DFT results

| compound | symmetry | system | functional | remark | result |
|---|---|---|---|---|---|
| FeGe₂In₃Sc₃ | P31m | neutral Sc antisite on the Ge site, 27-atom supercell | DFT (PBEsol) | - | density of states within about 0.4 eV of the Fermi level 0.753 states/eV per atom |
| BrISc | P2₁/m | isolated sheet, 1 layer thick | r2SCAN+D3(BJ) | - | energy of formation -1.67 eV per atom |
| Mg2TiCuZn2CdSi2 | Amm2 | - | r2SCAN meta-GGA | - | mean distance from Ti to its 15 nearest neighbours 3.019 Å |
| W4ReS9Te | Cm | - | r2SCAN+D3(BJ) | - | density 7.824 g/cm³; mean distance to the nearest neighbour 2.416 Å; lattice constant a 18.09 Å; lattice constant b 3.232 Å; lattice constant c 9.737 Å; β of the conventional cell 94.04 ° |
| Ca4Cu3Al | Pmm2 | Li substituting for Cu (site 1 of 3), 1 in 12 | r2SCAN meta-GGA | - | lattice constant a 4.240 Å; lattice constant b 4.367 Å; lattice constant c 10.90 Å; mean distance from the doped site to its 2 nearest neighbours 2.584 Å; change in volume per atom 1.561 % |
| RbHg2F5 | Immm | neutral Hg vacancy, 32-atom cell | revPBE0 | - | calculated gap between filled and empty levels 0.000 eV; net spin moment of the cell 2 μB; largest spin moment on one atom 0.352 μB |
| Al₂NbTi | P4/mmm | substitutional Ta impurity at the Nb site, 1 out of 8 | AM05 | doubtful: it includes the strain energy of another functional's geometry | substitution energy 0.22 eV |
| HfRh₆Sb | P4/mmm | substitutional Ag impurity at the Rh site (site 2 of 2), 1 out of 24 | HSE06 hybrid DFT | - | density of states within about 0.4 eV of the Fermi level 0.471 states/eV per atom |
| 4Hb-Se₂Ta | - | substitutional Y impurity at the Ta site (site 2 of 2), 1 out of 12 | BEEF-vdW | doubtful: it includes the strain energy of another functional's geometry | substitution energy -0.89 eV |
| AlLaZn | P4/nmm | substitutional In impurity at the Al site, 1 out of 8 | r2SCAN+SOC | - | density of states within about 0.4 eV of the Fermi level 0.722 states/eV per atom |
| AlBiGeSr₂ | P2₁/m | - | WC | - | volume 30.8 Å³ per atom |
| AsLiO₄Rb₂ | P2₁ | substitutional Ba impurity at the Rb site (7-fold site), 1 out of 8 | HSE06 hybrid DFT | - | calculated widest gap near the Fermi level 2.480 eV; calculated gap between filled and empty levels 1.693 eV; net spin moment of the cell 1 μB; largest spin moment on one atom 0.236 μB |
| Br₆IK | C2/m | substitutional Cs impurity at the K site, 1 out of 4 | DFT (PBEsol) | - | lattice constant a 8.511 Å; lattice constant b 11.61 Å; lattice constant c 6.503 Å; mean distance from the doped site to its 6 nearest neighbours 3.561 Å; change in volume per atom 0.915 % |
| H₄HfS₄Zr | C2/m | - | GLLB-SC | doubtful | hole mass (harmonic mean over directions) 0.468 m_e |
| Fe₂InTi (110) surface | P4/mmm | 6.4 Å thin film | r2SCAN+SOC | doubtful: it includes the strain energy of another functional's geometry | surface energy 1.32 J/m² |
| As₃In₆P₂Sb | P1 | substitutional Se impurity at the P site (site 1 of 2), 1 out of 4 | MACE-MPA-0 (machine-learned potential) | - | substitution energy -0.33 eV |